DFT results

rev-vdW-DF2 predicts that RhO_ads → Rh_ads + O_ads on the (211) surface of rhodium (remark: this method puts whole depositions too far uphill) has a reaction energy with each species adsorbed separately of 0.17 eV.

PBE0-D3(BJ)//ωB97X-D3(BJ) gives the gas-phase dissociative ionization e⁻ + c-C4F7 → C4F6 (SMILES FC1(F)[C]C(F)(F)C1(F)F) + F⁺ + 2 e⁻ (parent molecule: heptafluorocyclobutyl radical) (remark: not checked against measurements) a reaction threshold energy from thermochemistry at 0 K of 22.66 eV.